Simulation summary

The calcium-calcium pair (CaY–CaY) in C-type Y$_{2}$O$_{3}$ (charge -1, spin 1/2, on the Y site with 6 O at a mean 2.28 Å and the Y site with 6 O at a mean 2.28 Å, about C1 symmetry, nucleus: Y with 6 O at 2.23 to 2.32 Å, 2.32 Å from the atom with the most spin) was studied in HSE (remark: this charge is never the stable one; the isotropic part lacks core polarization), where its smallest-magnitude principal value of the ⁸⁹Y hyperfine tensor equals 6.95 MHz, its intermediate-magnitude principal value of the ⁸⁹Y hyperfine tensor equals 7.33 MHz and its ⁸⁹Y hyperfine A-tensor eigenvalue of largest magnitude equals 7.46 MHz.
Sr on La's site next to Y on La's site in hexagonal La2O3 (space group P-3m1) (charge 0, spin 1/2, about C1 symmetry, nucleus: Y with 6 O at 2.21 to 2.47 Å, part of the defect, 2.42 Å from the atom with the most spin) was studied in HSE (remark: a lower, rearranged state exists; the isotropic part lacks core polarization), where its smallest-magnitude principal value of the ⁸⁹Y hyperfine tensor equals 10.2 MHz, its intermediate-magnitude principal value of the ⁸⁹Y hyperfine tensor equals 10.5 MHz and its ⁸⁹Y hyperfine A-tensor eigenvalue of largest magnitude equals 11.3 MHz.
Within HSE, the yttrium-yttrium pair (YAl–YAl) in corundum (Al$_{2}$O$_{3}$) (charge +2, spin 1, about C1 symmetry, nucleus: Y with 8 O at 2.07 to 2.99 Å, part of the defect, 4.27 Å from the atom with the most spin) (remark: the isotropic part lacks core polarization) is found to have a smallest-magnitude principal value of the ⁸⁹Y hyperfine tensor of -7.43 MHz, an intermediate-magnitude principal value of the ⁸⁹Y hyperfine tensor of -9.42 MHz and a ⁸⁹Y hyperfine A-tensor eigenvalue of largest magnitude of -14.4 MHz.
Within HSE, the yttrium-vacancy pair (YAl–VN) in aluminum nitride AlN (charge +2, spin 1/2, about Cs symmetry, nucleus: Y with 4 N at 2.14 to 2.83 Å, part of the defect, 3.16 Å from the atom with the most spin) (remark: the isotropic part lacks core polarization) is found to have a smallest-magnitude principal value of the ⁸⁹Y hyperfine tensor of -81.8 MHz, an intermediate-magnitude principal value of the ⁸⁹Y hyperfine tensor of -82.5 MHz and a ⁸⁹Y hyperfine A-tensor eigenvalue of largest magnitude of -119 MHz.
Within HSE, Y on Zr's site in ZrSiO4 (space group I41/amd) (charge +1, spin 1, about C1 symmetry, nucleus: Y with 8 O at 2.20 to 2.61 Å, part of the defect, 2.61 Å from the atom with the most spin) (remark: the isotropic part lacks core polarization) is found to have a smallest-magnitude principal value of the ⁸⁹Y hyperfine tensor of 0.53 MHz, an intermediate-magnitude principal value of the ⁸⁹Y hyperfine tensor of 1.20 MHz and a ⁸⁹Y hyperfine A-tensor eigenvalue of largest magnitude of 2.33 MHz.
The nitrogen-yttrium pair (NO–YHf) in baddeleyite-type HfO$_{2}$ (charge -1, spin 1/2, on the O site with 4 Hf at a mean 2.20 Å, about C1 symmetry, nucleus: Y with 6 O at 2.14 to 2.32 Å and 1 N at 2.45 Å, part of the defect, 2.45 Å from the atom with the most spin) was studied in HSE (remark: this charge is never the stable one; the isotropic part lacks core polarization), where its smallest-magnitude principal value of the ⁸⁹Y hyperfine tensor equals -11.0 MHz, its intermediate-magnitude principal value of the ⁸⁹Y hyperfine tensor equals -11.1 MHz and its ⁸⁹Y hyperfine A-tensor eigenvalue of largest magnitude equals -29.0 MHz.